{"compound": "Ga3AsS3", "space_group": "Pmn21", "method": "r2SCAN+rVV10", "density [g/cm³]": 4.08, "energy above competing phases [meV/atom]": 22, "cohesive energy [eV/atom]": 3.74}
{"compound": "Y₅Mg₂In₁₅Sn₂N₂₄", "space_group": "P3", "method": "r2SCAN", "volume [Å³ per atom]": 15.2}
{"compound": "Cu₂Ag₆Zn₃Si₂", "space_group": "Pmma", "method": "a learned potential, quasi-harmonic to first order, on a structure that the potential relaxed and DFT didn't", "mean linear thermal expansion at 300 K by a learned potential [10⁻⁶/K]": 19.1, "mean Grüneisen parameter at 300 K by a learned potential": 1.97, "thermal pressure coefficient at 300 K by a learned potential [MPa/K]": 5.04, "thermal expansion along a at 300 K by a learned potential [10⁻⁶/K]": 26.5, "thermal expansion along b at 300 K by a learned potential [10⁻⁶/K]": 6.3, "thermal expansion along c at 300 K by a learned potential [10⁻⁶/K]": 24.6}
{"compound": "YZr₆N₈", "space_group": "Fm3̄m", "method": "r2SCAN", "volume [Å³ per atom]": 12.8}